We ran HSE06 on Cu4ZrS4(001) surface (I-42m, tetragonal) (film 21.4 angstroms in thickness) and found that its computed bandgap is 2.36 eV.

When RuPtNi2Al2(110) surface (P4mm, tetragonal) (film 9.9 angstroms in thickness) is calculated with r2SCAN-L, the computed bandgap is 0.00 eV.